stannite Cu2HgSnSe4 in I-42m / r2SCAN / density 6.41 g/cm³ / energy above competing phases -1 meV/atom / cohesive energy 3.04 eV/atom [lab value: density = 6.531 g/cm³ (stannite, 300 K, X-ray)]
tetragonal Cd<sub>9</sub>Te<sub>7</sub>Se<sub>2</sub> in No. 115 / r²SCAN+rVV10 / calculated band gap 0.92 eV
cubic MgSc<sub>3</sub>Rh<sub>4</sub>Te<sub>4</sub> (110) in No. 215 / RPBE / adsorption energy of H by RPBE -0.24 eV
trigonal Na<sub>2</sub>Sc<sub>6</sub>S<sub>9</sub> in No. 162 / r2SCAN / volume 20.4 Å³ per atom